| Compound | Space group | Theory | DOS near EF (about ±0.2 eV) [states/eV per atom] |
|---|---|---|---|
| C2 Ge2 Pb3 Sn1 | Pmm2 | optB88-vdW | 0.281 |
| Au1 Sn1 | I4/mmm | HSEsol | 0.408 |